Crystal & Space group & System & Method & Remark & Substitution energy [eV] \\
\hline
MgW & Cmmm & Cd substituting for Mg, under -1% of biaxial strain in the (010) plane, 1 in 18 & PBEsol & - & 0.0 \\
Al1 As2 Ga1 In2 P2 & No. 42 & Sn at the Al position (Sn$_\text{Al}$), 1 in 4 & r2SCAN+rVV10 & doubtful: it includes the strain energy of another functional's geometry & 2.0 \\
Cu1 Na2 P1 & No. 63 & Se at the P position (Se$_\text{P}$), 1 in 8 & MACE-MPA-0 (machine-learned potential) & - & -0.8 \\
As1 Fe2 & No. 129 & Mn at the Fe position (Mn$_\text{Fe}$) (12-fold site), 1 in 16 & PBEsol & - & 0.1 \\
Ba1 Ga2 & No. 129 & Cd at the Ga position (Cd$_\text{Ga}$) (site 2 of 2), 1 in 16 & PBEsol & - & 0.5 \\
Pb4 S2 Se5 Sn3 & No. 5 & Bi at the Sn position (Bi$_\text{Sn}$) (next to 6 Se), 1 in 6 & r2SCAN & doubtful: it includes the strain energy of another functional's geometry & 0.6 \\
ordered In$_{0.5}$Al$_{0.5}$N & No. 8 & Si at the N position (Si$_\text{N}$) (next to 3 Al and 1 In), under +1% of biaxial strain in the (10-10) plane (on the ordered crystal's own axes), 1 in 16 & r2SCAN & doubtful: it includes the strain energy of another functional's geometry & 4.7 \\
Ti4GeC3 & P-43m & Sb substituting for Ge, 1 in 4 & r2SCAN+rVV10 & doubtful: it includes the strain energy of another functional's geometry & -0.1 \\
Ag1 Al1 Se2 & No. 24 & Hg at the Ag position (Hg$_\text{Ag}$), under -1.5% of biaxial strain in the (100) plane, 1 in 8 & r2SCAN & - & 1.2 \\
rutile-type RhO$_2$ & - & N at the O position (N$_\text{O}$), 1 in 16 & SevenNet-l3i5 (machine-learned potential) & - & 3.2 \\
Al1 Cu1 & No. 187 & Li at the Cu position (Li$_\text{Cu}$), 1 in 18 & r2SCAN & - & 0.0 \\
Be4 Ga1 Re1 & No. 216 & Li at the Ga position (Li$_\text{Ga}$), 1 in 8 & PET-OMat-S (machine-learned potential) & - & 0.5 \\
Cl4 Pt1 Rb2 & No. 123 & Pd at the Pt position (Pd$_\text{Pt}$), 1 in 4 & r2SCAN & - & -0.3 \\
Mo4 S1 Se3 Te4 & No. 156 & Sb at the Te position (Sb$_\text{Te}$) (site 4 of 4), 1 in 12 & r2SCAN+rVV10 & - & 1.1 \\
BaLaGaO4 & P212121 & Cd substituting for Ga, 1 in 4 & PBEsol & doubtful: it includes the strain energy of another functional's geometry & 4.0 \\
ScZnInO$_{4}$ & R3m, rhombohedral & B substituting for Zn, 1 in every 4 substituted & SevenNet-l3i5 (machine-learned potential) & - & -0.6 \\
Hf1 P2 Sr1 & No. 166 & Y at the Sr position (Y$_\text{Sr}$), 1 in 7 & MACE-MPA-0 (machine-learned potential) & - & -0.7 \\
ordered Sn$_{1.5}$Si$_{1.5}$N$_4$ & No. 174 & In at the Si position (In$_\text{Si}$), 1 in 6 & SevenNet-l3i5 (machine-learned potential) & - & 3.8 \\
ordered AlSb$_{0.25}$As$_{0.75}$ & No. 215 & Sn at the Sb position (Sn$_\text{Sb}$), 1 in 4 & r2SCAN & doubtful & 1.8 \\
S2 Se2 Te1 Zn5 & No. 44 & Sb at the Se position (Sb$_\text{Se}$) (site 2 of 2), 1 in 6 & MACE-MPA-0 (machine-learned potential) & - & 2.2 \\
hexagonal ZnSe & - & Sb at the Se position (Sb$_\text{Se}$), under +2% of biaxial strain in the (0001) plane, 1 in 18 & PBEsol & doubtful: it includes the strain energy of another functional's geometry & 2.4 \\
O4 Sb2 Zn1 & No. 135 & Cd at the Zn position (Cd$_\text{Zn}$), 1 in 4 & r2SCAN+rVV10 & - & 0.9 \\
ZnGa2O4 & I41/amd & Sb substituting for Zn, 1 in 4 & SevenNet-0 (machine-learned potential) & - & 3.1 \\
Al2 Si2 Sr1 & No. 164 & Cd at the Al position (Cd$_\text{Al}$), 1 in 12 & LDA & doubtful: it includes the strain energy of another functional's geometry & 0.6 \\
Hf3 Ru2 & No. 147 & Fe at the Ru position (Fe$_\text{Ru}$) (8-fold site), 1 in 12 & PBE & - & -0.2 \\
osbornite (TiN) & - & As at the N position (As$_\text{N}$), 1 in 16 & PBE & doubtful: it includes the strain energy of another functional's geometry & 5.6 \\
C1 Ge1 Si2 & No. 156 & B at the C position (B$_\text{C}$) (site 3 of 4), 1 in 12 & PET-MAD-S 1.6 (machine-learned potential) & - & -0.6 \\
Ge1 S1 Se1 & - & P at the S position (P$_\text{S}$) in a sheet, 1 in 12 & PBEsol & doubtful & 1.5 \\
Hg1 P1 Pt5 & No. 123 & Ir at the Pt position (Ir$_\text{Pt}$) (12-fold site), 1 in 20 & MACE-MPA-0 (machine-learned potential) & - & 1.1 \\
Hf1 In2 Mg1 O6 & No. 164 & Bi at the Mg position (Bi$_\text{Mg}$), 1 in 4 & PET-OMat-S (machine-learned potential) & - & 2.2 \\
SnHgSeTe & Pm & In substituting for Hg (next to 1 Se and 5 Te), under -1.6% of biaxial strain in the (100) plane ({100} on the underlying tetragonal axes), 1 in 8 & LDA & doubtful: it includes the strain energy of another functional's geometry & -0.7 \\
N4 Sn3 & No. 159 & S at the N position (S$_\text{N}$) (site 4 of 4), 1 in 16 & PBEsol & - & -0.1 \\